Simulation summary

Formula & System & Method & Remark & Result \\
\hline
Si0.25Ge0.75(001)-2×1 with co-adsorbed H on surrounding sites & reaction Ge2H6(g) → GeH3* + GeH3* (dissociative adsorption) at the two atoms of one dimer (bare Si and bare Si), surface cell area 2.51 nm² & HSE06-D3(BJ)//r2SCAN+rVV10 & r2SCAN+rVV10 missed its lab check on barriers; a lower path may exist; one random arrangement of the alloy; other bonds change too; the product isn't quite the equation's & barrier for the reverse reaction 1.45 eV \\
2nd TS for Si-O cleavage with HF2⁻(aq) as the etching species and the Si(OSiH3)3-OSiH3 cluster standing in for SiO2 & 3 further explicit waters, etchant at 1 mol/L, associative path; at this point: H transfer & B3LYP-D4/C-PCM & the vibrations don't confirm a saddle & Si–O(leaving group) distance 1.855 angstrom; magnitude of the imaginary wavenumber 29 cm^-1 \\